[HSE06 on r2SCAN geometries] reduced-density amorphous InGaZnO4 (ρ = 5.53 g cm⁻³), In atom (bonded to 5 O; 3.76 Å from the defect) at interstitial H (charge -1; as H on metal; nearest metals Ga at 1.5 Å, Ga at 2.5 Å, Zn at 2.8 Å, Ga at 3.3 Å and Ga at 3.4 Å) (remark: such values missed their lab check, which had only other elements; a learned potential made the glass; usually not the lowest form at this charge; includes a lasting rearrangement of the glass): ¹¹⁵In nuclear quadrupole coupling constant (C_Q) = 175 MHz